K3LiBr4 (#221) | DFT (r2SCAN) | hole mass (harmonic mean over directions): 1.299 m_e
MgZnSSe (#156), -0.5% biaxial strain parallel to (0001) | DFT-PBEsol | shear modulus (Hill average): 21.14 GPa | Young's modulus (Hill average): 56.90 GPa | elastic constant C11: 90.48 GPa | elastic constant C12: 47.65 GPa | elastic constant C13: 41.15 GPa
zinc-blende SiGe, -0.8% biaxial strain parallel to (001) | DFT-PBE | lowest optical phonon at the zone centre (negative if imaginary): 402.8 cm⁻¹
Li2CuSb (#194) | rSCAN (remark: doubtful: it includes the strain energy of another functional's geometry) | energy of formation: -0.48 eV per atom